DFT results

crystal; symmetry; case; theory; remark; result
TiN (titanium mononitride); Fm-3m; vacancy-assisted Be migration, on the N sublattice, in a pair with one N vacancy; r2SCAN; -; "Bader charge of Be in the lowest-energy configuration -0.55 e; magnetic moment of Be in the lowest-energy state 0 μB; relaxation volume in the lowest-energy state 4.5 Å³; shortest Be-Ti distance in the lowest-energy state 2.13 Å"
AlH(CH₃)₂* → AlH(CH₃)* + CH₃* on I-precovered, Al-terminated Al₃Ti(110) (6.4 I/nm²); -; A = 1.4 nm²; optB88-vdW//rev-vdW-DF2; "the same calculation in rev-vdW-DF2 missed its lab check on clean surfaces' barriers; the layer has a lower arrangement that the search missed; the surface itself rearranges; counts from the reactant's rearranged layer; it binds differently on the clean surface; the clean surface's value is doubtful"; transition-state destabilization relative to the clean surface, both energies referenced to the gas (positive = less stable) 0.97 eV
(101)-oriented alpha-cristobalite SiO₂ with 4.9 Q3 Si-OH surface sites per nm²; -; band of the antisymmetric deformation of CH3 bonded to Si (6 modes per cell) at the reacting site before the step O-SiMe3* + WF6 → O-WF5* + SiMe3F (earlier: SiMe3(NMe2) binds at O-H and loses NMe2 as HNMe2), simulation cell of 1.6 nm²; PBEsol; "not checked against measurements; rough, from few k-points"; per-cell infrared absorption intensity summed over x and y in the surface plane 6.3 km/mol
wurtzite ZnO; P63mc; P on O's site, net spin 1 μB at charge 0 and 0 μB at charge -1; HISS + one-dimensional multiphonon theory with HSE06 coupling; "the carrier changes its orbital on the way; other routes probably dominate; such values missed their lab check badly, and real capture can be far faster"; direct multiphonon-emission cross section for conduction-band electron capture at 300 K, q = 0 1.4e-18 cm²
Ir(111) slab with a p(2×2) array of O adatoms in threefold fcc positions (¼ monolayer); -; "F atom (bonded to Ta, and to Ir of the surface; one of 2 alike) of intact adsorbed TaF5, adsorption density 0.98 nm⁻²"; RPBE ΔSCF on r2SCAN+rVV10 geometries; "its lab check passed, but had no case like this; a bond of the surface opens"; EB(F 1s) (EF = 0, calibrated to one experimental line) 683.59 eV
rupture of the Si–N linkage of Si(NH₂)F₂-N(SiH₃)₂, a molecular model of silicon nitride, by F⁻ together with NH₄⁺ in aqueous medium; -; associative route in 1 M pre-associated etchant with 3 extra explicit solvent waters; ωB97M-V/SMD//B3LYP-D4; this method missed its lab check; "Gibbs free energy of the reactant complex relative to the separated reactants at 25 °C 25.8 kJ/mol; ΔG of the first intermediate (adduct) vs. separated reactants at 25 °C -12.0 kJ/mol; G_rel of the 2nd TS (H transfer, 25 °C, reference: reactants at infinite separation) 2.3 kJ/mol; ΔG of the second intermediate vs. separated reactants (adduct, 25 °C) -7.6 kJ/mol; relative Gibbs energy of TS3 at 25 °C (Si-O bond formation and H transfer, separated reactants = 0) 7.6 kJ/mol; ΔG(INT3, adduct) vs. separated reactants at 25 °C -46.9 kJ/mol"
niobium in place of an titanium atom in amorphous Ru₅₀Ti₅₀; -; mean across local environments, one per site; RPBE on r2SCAN geometries; "not checked against measurements; a learned potential made the glass; only 1 site gave a value"; substitutional energy with respect to bulk niobium and bulk titanium 0.56 eV
a-GeSe₂; -; reaction Se-Se + HCl → Se-Cl + H-Se of one molecule with one Se-Se bond, at one 2.44 Å bond picked as typical, with the attacked Se bonded to 1 Ge and 1 Se, and the leaving Se to 1 Ge and 1 Se at an angle of 93° to the bond, in the product; r2SCAN+rVV10; a learned potential made the glass; "q_Bader(attacked Se) 0.00 e; net atomic charge of the leaving Se from Bader analysis -0.16 e; Bader effective charge of the Cl atom originating from the molecule -0.41 e; net Bader charge on the transferring H -0.04 e"